crystal, space group, theory, result
monoclinic Al2InSc2N5, C2/m, DFT (r2SCAN), mean nearest-neighbour (NN) distance of aluminum for a coordination number of 6 2.119 Å
monoclinic aluminum vanadate, C2/m, hybrid DFT (HSE06), mean nearest-neighbour (NN) distance of aluminum for a coordination number of 6 1.889 Å
monoclinic GaAl2Au3Se6, C2/m, DFT (PBEsol), mean nearest-neighbour (NN) distance of aluminum for a coordination number of 6 2.540 Å; mean nearest-neighbour (NN) distance of gallium for a coordination number of 6 2.573 Å
Sc2MoAl2Ga, C2/m, DFT (r2SCAN), mean nearest-neighbour (NN) distance of aluminum for a coordination number of 6 2.663 Å; mean nearest-neighbour (NN) distance of gallium for a coordination number of 6 2.662 Å
monoclinic Al2Si2O7, C2/m, DFT (r2SCAN), mean nearest-neighbour (NN) distance of aluminum for a coordination number of 6 1.948 Å
monoclinic aluminum niobate, P2/c, DFT (r2SCAN), mean nearest-neighbour (NN) distance of aluminum for a coordination number of 6 1.913 Å
Au3AlGa2Se6, C2/m, DFT (PBEsol), mean nearest-neighbour (NN) distance of aluminum for a coordination number of 6 2.539 Å; mean nearest-neighbour (NN) distance of gallium for a coordination number of 6 2.575 Å
monoclinic ordered Ga0.25Al0.75As, P2/m, DFT (r2SCAN), mean nearest-neighbour (NN) distance of aluminum for a coordination number of 6 2.632 Å